Calculated properties

Task: estimate the PBE0-1/3 result for AlInGa4SeS5 (Cm) (remark: doubtful: it includes the strain energy of another functional's geometry).
Answer: In2Ga4SeS5–Al2Ga4SeS5 mixing energy (Cm endmembers as reference) -1.566 meV/atom